[dielectric-dependent range-separated hybrid r2SCAN] intralayer H interstitial in free-standing monolayer 2H-WSe2: equilibrium charge state at midgap = 1 e, q_max (stable charge states) = 1 e, lower limit of the stable charge-state range = -1 e
[dielectric-dependent range-separated hybrid r2SCAN] I_S defect in a free-standing 2H-WS2 monolayer (remark: a further charge may be stable): equilibrium charge state at midgap = 1 e, q_max (stable charge states) = 1 e, lower limit of the stable charge-state range = -1 e
[rev-vdW-DF2] adatom of H on free-standing monolayer MoS2 (2H) under 4% biaxial tension: equilibrium charge state at midgap = 1 e
[dielectric-dependent range-separated hybrid r2SCAN] Ti on Mo's site beside an adatom of H in free-standing monolayer 2H-MoTe2: equilibrium charge state at midgap = -1 e, q_max (stable charge states) = 1 e, lower limit of the stable charge-state range = -1 e